First-principles data

crystal	case	method	remark	net spin on all the Cl atoms [electrons]	net spin on all the O atoms [electrons]	net spin on all the Sc atoms [electrons]	net spin on all the Zr atoms [electrons]
m-zirconium oxide	nearest-neighbor Cl_O–Sc_Zr pair, q = +1, S = 1/2, 3-fold coordinated O site with a mean Zr–O distance of 2.09 Å, approximate C1 symmetry	DD-PBE0 on HSE06 geometries	this charge is never the stable one	0.12	0.89	-0.01	-0.01